Simulation summary

PET-OMat-S (machine-learned potential) run on Cu2AuSn [F-43m] finished: V/N = 16.5 Å³/atom
PBEsol run on PbSn2Se3 [P-3m1], -4.5% uniaxial strain along [0001], other dimensions held finished: calculated bandgap = 0.00 eV
HSEsol run on trigonal C1 Se1 Sn2 Te5 [P3m1], cell parameters taken from Ge2SeCTe5 finished: calculated bandgap = 0.00 eV
GFN1-xTB (tight binding) run on trigonal Si5 Sn1 [P3m1], +3.6% shear deformation between [0001] and [11-20] finished: lowest optical-branch frequency at the BZ center (negative for an imaginary mode) = 50.83 cm-1
EAM (force field) run on Fe7Pt8Ni [Cmmm] (remark: without LO-TO splitting) finished: ω_max(Γ) = 235 cm-1
GFN1-xTB (tight binding) run on hexagonal Mo1 Nb1 S8 Ti2 [P-6m2], +0.8% uniaxial strain parallel to [11-20] finished: V/N = 17.0 Å³/atom
PET-OMat-S (machine-learned potential) run on WMo3N2 [Imm2], +1.5% biaxial strain in the (001) plane finished: strain energy per atom = 8.623 meV per atom, avg. in-plane stress (+ = tension) = 7.278 GPa
PBEsol run on orthorhombic O8 Sn3 W1 [Pmmm], +0.5% biaxial strain parallel to (100) (remark: doubtful) finished: N(E) within ~0.4 eV of EF = 0.310 states/eV per atom
PBEsol run on hexagonal Al1 V1 [P-6m2], +1.5% biaxial strain parallel to (0001) finished: N(E) within ~0.2 eV of EF = 0.706 states/eV per atom, strain energy per atom = 6.551 meV per atom, avg. in-plane stress (+ = tension) = 4.867 GPa
PBE run on tetragonal ordered Hf0.5Zr0.5Ge [P4/mmm] finished: calculated bandgap = 0.00 eV
PBEsol run on ScInN2 [P4/mmm], -0.75% uniaxial strain along [001] finished: lowest optical-branch frequency at the BZ center (negative for an imaginary mode) = 150.3 cm-1
PBE run on tetragonal ordered Ta0.5Nb0.5C [P4/mmm] finished: volumetric mass density = 11.01 g/cm^3, nearest-neighbor distance averaged over all atoms = 2.239 Å, a-axis lattice constant = 3.167 Å, c-axis lattice parameter = 4.478 Å, mean bond length between the C site and its 6 nearest neighbours = 2.239 Å
PBE run on cubic C1 Fe3 Ga1 [Pm-3m], FM ordering finished: N(E) within ~0.4 eV of EF = 0.901 states/eV per atom, spin polarization ratio near the Fermi energy = -27.55 %, largest local magnetic moment (spin contribution) = 1.249 μB
r²SCANh run on tetragonal aluminum orthotantalate [P-4m2], under an applied pressure of 8 GPa finished: calculated lowest direct bandgap = 4.345 eV
SevenNet-l3i5 (machine-learned potential) run on orthorhombic B3 Co1 Ni2 [Amm2] finished: Hill shear modulus = 81.74 GPa, E_VRH = 223.2 GPa
PET-OMat-S (machine-learned potential) run on hexagonal As1 P5 Ta6 [P-62m], uniaxially strained by +3% along [0001], zero transverse strain finished: strain energy per atom = 16.58 meV per atom, σ_uniaxial (tensile > 0) = 10.79 GPa
PBE run on rock-salt lanthanum mononitride [Fm-3m] finished: Hill shear modulus = 70.89 GPa, E_VRH = 178.3 GPa, elastic stiffness coefficient c11 = 209.2 GPa, elastic stiffness coefficient c12 = 79.22 GPa, elastic stiffness coefficient c44 = 75.12 GPa, ν_VRH = 0.258
r2SCAN run on ordered Hf0.75Zr0.25Se2, nanosheet, +6% uniaxial strain along the shortest lattice vector finished: conduction band minimum below the vacuum level = 5.00 eV
PET-MAD-S 1.6 (machine-learned potential) run on monoclinic ordered Sn0.25Ge0.75S [C2/m] finished: formation enthalpy = -0.23 eV per atom
rev-vdW-DF2 run on 4H-SiC [P63mc] finished: ΔE relative to R-3m = -639.3 meV per atom
PBEsol run on rhombohedral Br4 Cs6 O1 [R-3c], -2.25% biaxial strain parallel to (10-10) (remark: doubtful) finished: harmonic average of the effective mass of holes over crystal directions = 6.082 m_e
SevenNet-l3i5 (machine-learned potential) run on rhombohedral Fe3 Pb1 Sn1 [R-3m] finished: elastic stiffness coefficient c44 = 23.38 GPa
LDA run on hexagonal stannic sulfide [P6_3/mmc] finished: energy relative to the 1T phase = 271.4 meV per atom
LDA run on tetragonal manganous chloride [P4_2/nmc], cell parameters taken from ZnCl2 finished: largest local magnetic moment (spin contribution) = 4.346 μB